Computed values

Formula & Symmetry & Method & Remark & Formation energy [eV/atom] \\
\hline
La5 Nb2 O12 & C2/m & r2SCAN & - & -3.6 \\
TiCu6Al & Pmm2 & PET-OMat-S (machine-learned potential) & - & -0.1 \\
Cu2SnS2Te & Imm2 & HSE06 & - & -0.3 \\
Al2 C1 N2 Ti5 & R3̄m & r2SCAN+SOC & doubtful: it includes the strain energy of another functional's geometry & -1.2 \\
Ag1 Ti2 Zr2 & Cmmm & r2SCAN & - & 0.0 \\
Os1 P1 Ta1 & Pnma & r2SCAN & - & -0.6 \\
Ca3 Nb2 O9 Sn1 & P3̄m1 & AM05 & doubtful: it includes the strain energy of another functional's geometry & -2.5 \\
C1 Ga1 Mo1 Re1 & P3̄m1 & PBEsol & - & 0.1 \\
SrHOBr & C2/m & r2SCAN & - & -2.3 \\
Al4B3P3As4 & R3m & vdW-DF-C09 & doubtful: it includes the strain energy of another functional's geometry & -0.1 \\
K2CdGe & Cmcm & PBEsol & - & -0.1 \\
ψ-Au₃In₂ & - & PET-OMat-S (machine-learned potential) & - & -0.2 \\
Cu2 Ta1 & Fd3̄m & OFR2 & - & 0.1 \\
SrGeF6 & R-3m & PBEsol & - & -3.1 \\
P1 Pb1 Zr2 & P6₃/mmc & r2SCAN & - & -1.0 \\
C3 N1 V6 & R3 & WC & doubtful: it includes the strain energy of another functional's geometry & -0.7 \\